zincblende Si<sub>0.5</sub>Ge<sub>0.5</sub>(110) surface in F-43m, H-passivated thin film, t = 6.0 Å by SCAN → computed minimum vertical band gap 1.822 eV
orthorhombic ordered Sn<sub>0.5</sub>Ge<sub>0.5</sub> in Fmmm by SevenNet-0 (machine-learned potential) → cell volume per atom 24.1 Å^3/atom
trigonal WMoS<sub>2</sub>Te<sub>2</sub> in P3m1 by PBE+D3(BJ) → lattice constant a 3.320 angstrom, c-axis lattice parameter 12.96 angstrom
SnGe3Se2Te2 in Cm, (010) surface, 10.3 Å film by DFT (LDA) → E<sub>vac</sub> − E<sub>CBM</sub> 4.29 eV
SiS2, sheet by DFT-PBEsol → E<sub>vac</sub> − E<sub>CBM</sub> 3.23 eV
baddeleyite-type HfO<sub>2</sub>(001) surface, thickness t = 5.2 Å by DFT-PBE → surface energy σ 1.33 J m⁻²
GaAl2PAs2 in P3m1, (11-20) surface, 4.0 Å film by rev-vdW-DF2 (remark: doubtful: it includes the strain energy of another functional's geometry) → surface energy σ 0.73 J m⁻²
monoclinic CdNiCl<sub>4</sub> in C2/m, nanosheet, 1-layer-thick film by rVV10 → maximum local spin moment 1.478 μB
monoclinic ordered HfSe<sub>1.5</sub>Te<sub>0.5</sub> in Cm, nanosheet, 1-layer-thick film by PBE+D3(BJ) → ΔE<sub>f</sub> -1.09 eV atom⁻¹
SnGeCSiO8 in Imm2 by DFT-PBEsol → ΔE<sub>f</sub> -1.60 eV atom⁻¹
monoclinic BiSbSeTe<sub>2</sub> in C2/m, nanosheet, 1-layer-thick film by HSE06@PBE → ionisation energy 5.30 eV
L21 TiFe<sub>2</sub>Sn(110) surface, thickness t = 4.2 Å by SevenNet-l3i5 (machine-learned potential) → surface energy σ 1.05 J m⁻²